Simulation summary

formula	symmetry	system	method	remark	result
wurtzite zinc monosulfide	-	neutral Zn vacancy, Zn-rich chemical potentials, 36 atoms per supercell, biaxial ε<sub>∥</sub> = -1% in (0001)	PET-OMat-S+D3(BJ) (machine-learned potential)	-	defect formation energy 4.2 eV
WIn	Pm-3m, cubic	-	PBE	-	electronic DOS in a window of about ±0.4 eV centered on the Fermi energy 0.980 states/eV per atom; orientationally averaged unscreened plasma frequency 6.335 eV; product of resistivity and electron mean free path, averaged over directions 7.373 10⁻¹⁶ Ω m²; mixing energy relative to W and In in the Im-3m structure 996.9 meV per atom
In<sub>8</sub>AuPd	C222, orthorhombic	-	PBE	-	crystal density 8.052 g/cm3; average nearest-neighbour interatomic distance 2.824 Å; cell length a 6.415 Å; b lattice parameter 12.20 Å; cell length c 6.442 Å; mean Au–neighbor distance (8 nearest neighbors) 2.894 Å
LaCa<sub>2</sub>Sr	P4/mmm, tetragonal	-	PBE	doubtful: it includes the strain energy of another functional's geometry	E<sub>mix</sub> (ref. SrCa and CaLa, both Pm-3m) 27.10 meV per atom
CdPbCs<sub>2</sub>Br<sub>5</sub>Cl	P4/mmm, tetragonal	-	PET-OMat-S (machine-learned potential)	-	elastic stiffness c44 6.24 GPa; ω<sub>max</sub>(Γ) of the simulation cell 159.5 cm-1
MnBiFe2O6	R3	-	PBE	not the ground state	electronic DOS in a window of about ±0.4 eV centered on the Fermi energy 0.806 states/eV per atom; spin polarization near E<sub>F</sub> -32.12 %; maximum spin magnetic moment on a single atom 3.528 μB
In3GaS4	Pm	-	PET-OMat-S+D3(BJ) (machine-learned potential)	-	volume per atom 25 A^3/atom
sellaite (magnesium difluoride)	-	neutral Mg vacancy, -1.6% biaxial strain in the (001) plane, 24-atom supercell	PBE	-	mean radial shift ⟨Δr⟩ of the defect's first neighbours (negative if inward) 0.154 Å; max. displacement of host atoms 0.192 Å